crystal; space group; case; method; remark; surface energy σ [J/m^2]
Th2BC (041); Cmcm, no. 63; -; r2SCAN; -; 1.1
Mg2(CH2O2N)(BO3); Ama2, no. 40; (110) slab; r2SCAN; perhaps lowered by a distortion; 0.6
Cr5B3 (001); I4/mcm, no. 140; NM calculation; r2SCAN; -; 3.6
PdTe6O13 (10-11); R-3, no. 148; -; r²SCAN+rVV10; -; 0.7
Zr3O (22-41); P6/mmm, no. 191; -; PBEsol; -; 1.9
HfTi2O; Cmmm; (130) surface; r2SCAN; -; 2.3
Mn3V2C3 (113); C2/m, no. 12; -; r2SCAN; -; 1.4
CaC2; R-3m; (12-32) surface; r2SCAN; -; 0.4
Cs2Se2O7 (010); P1, no. 1; -; r2SCAN; -; 0.1
Re2W2ScC4 (0001); P-3m1, no. 164; -; r2SCAN; -; 3.5
HfMnO3 (01-12); R3c, no. 161; -; r²SCAN+U; may be polar; 1.5
CuSnCl3; R-3c; (11-20) surface; r²SCAN+rVV10; perhaps lowered by a distortion; 0.2